Computed values

Calculations on the C–vacancy complex (CO–VO) in beta-gallia (charge +2, on the O site with 4 Ga at 1.87 to 2.08 Å and the O site with 3 Ga at 1.84 to 1.94 Å) with DFT (r2SCAN) (remark: such values missed their lab check, which had only other elements) yield a Ga 2p binding energy shift relative to defect-free bulk in the initial-state approximation (single atom 3.3 Å from the defect centre) of 1.02 eV and a Ga 2p binding energy shift relative to defect-free bulk in the initial-state approximation (single atom 3.8 Å from the defect centre) of 1.02 eV.

With LAK + Landauer transport, we obtain for the sigma-3 asymmetric tilt grain boundary (771)/(113) with tilt axis [1-10] in fcc Au (remark: the same calculation in r2SCAN missed its lab check) a specific resistance of 0.119 fΩ m², an average probability that an electron coming from the (771) grain is reflected of 10.9 %, an average probability that an electron coming from the (113) grain is reflected of 8.28 % and an area-normalised Landauer conductance, G/A of 0.8046 ×10¹⁵ S/m².

With harmonic transition-state theory on rev-vdW-DF2, we obtain for MoO₂(HCl)NCl* → MoO₂NCl* + HCl* on the Mo/N-terminated β-Mo₂N(001) surface (remark: this method missed its lab check on barriers; only an estimate, as no saddle converged) a log₁₀ of the forward rate constant kf (s⁻¹) at 200 °C of 9.9, a log₁₀ of the forward rate constant kf (s⁻¹) at 300 °C of 10.2, a log₁₀ of the forward rate constant kf (s⁻¹) at 400 °C of 10.5 and a common logarithm of the rate constant of the back reaction in s⁻¹ per site, at 300 °C and unit coverages of 8.3.

With DFT (r2SCAN), we obtain for C on Si's site next to interstitial O in 4H-SiC [P63mc] (4H polytype, charge 0, C1 symmetry, local vibrational mode: the 5th highest of 6, in a phonon gap) (remark: its lab check passed, but had no case like this) a Δω_harm (¹⁶O → ¹⁸O at the defect O) of -1.1 cm^-1 and a harmonic vibrational frequency shift on substituting ¹³C for the defect's ¹²C of -4.0 cm^-1.

Calculations on the reaction BuSH → SBu* + H* (by S-H scission; BuSH = butanethiol) on bare Ir(111) surface (1.02 nm² cell, gas at 10 Pa) with transition-state theory on r2SCAN+rVV10 (remark: this method missed its lab check on sticking probabilities) yield a log₁₀ of the net reaction rate per surface site (s⁻¹) at 150 °C, side reactions ignored of 4.4, a log₁₀ of the net reaction rate per surface site (s⁻¹) at 250 °C, side reactions ignored of 4.4, a log₁₀ of the net reaction rate per surface site (s⁻¹) at 350 °C, side reactions ignored of 4.3 and a log₁₀ of the net reaction rate per surface site (s⁻¹) at 450 °C, side reactions ignored of 4.3.

Calculations on the reaction O-H* + Hf(NMe2)4 → O-Hf(NMe2)3* + HNMe2 (Hf(NMe2)4 = tetrakis(dimethylamido)hafnium) at a full inhibitor layer of butylphosphonic acid (bound by BuPO3H2 + OH* → PC4H10O3* + H2O; 4.5 per nm²), less one molecule per cell, on hydroxylated m-ZrO₂(-111) with 4.5 bridging OH/nm² (1.33 nm² cell) with r2SCAN+rVV10 (remark: not checked against measurements; the reference layer relaxed to a lower form; the separated products may be too high) yield a ΔE, separated reactants → separated products of 0.66 eV.

Calculations on an O atom (bonded to 4 In; 2.72 Å from the defect) at interstitial H (charge -1; as a hydroxyl; nearest metals Zn at 2.4 Å, In at 2.6 Å, In at 2.8 Å, In at 2.9 Å and In at 3.1 Å) in amorphous indium gallium zinc oxide with an atomic ratio of In:Ga:Zn = 5:1:6 with LAK on r2SCAN geometries (remark: such values missed their lab check; a learned potential made the glass; metals trap two of the electrons, and in HSE06 such forms are almost never as stable as charge +1; includes a lasting rearrangement of the glass) yield a C_Q(¹⁷O) of 2.45 MHz.

With DFT (r2SCAN), we obtain for the Σ21 (4-21)[11-2] symmetric tilt grain boundary in bcc Ta a closest Ta-Ta approach of 2.57 Å.

With HSE06+rVV10 on r2SCAN+rVV10 geometries, we obtain for lone nickel atom on a free-standing one-layer h-BN membrane with a 21.8° pentagon/heptagon tilt grain boundary of the B-B bonded type (remark: the same calculation in r2SCAN+rVV10 missed its lab check) an E_ads at the most favorable site, referenced to the isolated atom, positive for binding of 0.75 eV, an ETS − E_free atom for penetration through the sheet of 0.85 eV, an energy relative to an adatom on the pristine sheet at its deepest site of -0.52 eV and a saddle-point energy for permeation through the sheet, relative to an adatom on the pristine sheet of 1.08 eV.

With PBEsol on rescaled r2SCAN geometries, we obtain for a pair of Al atoms, each substituting for Ru, in Ru (ruthenium metal) [P6₃/mmc] (96-site supercell, 2.79 Å apart, on lattice sites 2.71 Å apart, sharing 4 host neighbours) (remark: the same calculation in r2SCAN missed its lab check on indium's pairs in Cu and Ag; the interaction reaches far, so further shells and periodic images may matter; may not be converged with the k-mesh) an E_bind (> 0 attractive, < 0 repulsive) of -0.030 eV.

With HSE06 on r2SCAN geometries, we obtain for an In atom (bonded to 5 O; 3.59 Å from the defect) at an O vacancy holding two H (charge 0; as two H on metals; the missing O was bonded to 4 In; nearest metals In at 2.0 Å, In at 2.1 Å, In at 2.9 Å, In at 3.2 Å and In at 3.6 Å) in In₂O₃ (amorphous) (remark: such values missed their lab check, which had only other elements; a learned potential made the glass; the structure isn't a minimum in HSE06) a nuclear quadrupole interaction constant C_Q(¹¹⁵In) of 299 MHz.

With r2SCAN on r2SCAN+rVV10 geometries, we obtain for intact adsorbed Si2Cl6 on amorphous InGaZnO4 with 6.9 OH per nm² (coverage 0.86 per nm²) (remark: one small patch, and a learned potential made the glass; the surface is metastable, as it has a lower form; at best metastable, as a reacted form is lower; a bond of the surface opens) an adsorption-induced vacuum level shift ΔE_vac (relative to the surface without adsorbate) of 0.70 eV.

With DFT-PBEsol, we obtain for atomic F_ads on the (111) face of Cu (copper) [Fm-3m] (unreconstructed, with the A step (close-packed, with a square microfacet), on the vicinal (557) surface with terraces 12.4 Å wide, one F per 7.6 Å of step, with F at the step, bonded to 1 Cu of the step's edge) a Δz above the unrelaxed step-edge atoms of 1.51 Å, an in-plane offset Δx from the unrelaxed step edge in the step-down direction of 0.82 Å and a d_min(F-Cu) of 1.80 Å.

With B3LYP-D4/C-PCM, we obtain for Hf-O bond breaking by H₂O₂(aq), without O-O scission, in HfO₂ modeled as a Hf(OH)₃-OHf(OH)₃ cluster (3 further explicit waters, etchant at 1 mol/L, a path on which the metal first binds the new group) (remark: this method missed its lab check; the metal has fewer neighbors than in many solids, so may react far more easily than its film; the metal may hold too few waters; ωB97M-V's barriers on metals are below measured ones; forms with a further bridge, which can be much lower, were left out) a free energy difference at 25 °C between the two points that fix the ωB97M-V barrier (upper minus lower) of 50.4 kJ mol⁻¹.

Calculations on the gas-phase electron-impact dissociative ionization AlCl(NH₂)₂ + e⁻ → Cl⁺ + Al(NH₂)₂ + 2e⁻ with PBE0-D3(BJ)//ωB97X-D3(BJ) (remark: not checked against measurements) yield a thermodynamic energy threshold E_thr at 0 K of 18.09 eV.

With rev-vdW-DF2, we obtain for an interstitial N atom beneath the W(110) surface (the most weakly bound atom of an adsorbed layer of 5.3 N atoms/nm² (3 per cell), with the others left on the surface, most stable site 2.15 to 4.3 Å deep) a maximum host displacement Δr_max due to all N atoms in the cell of 0.51 Å and a N-induced host strain energy (supercell total for all N atoms) of 2.41 eV.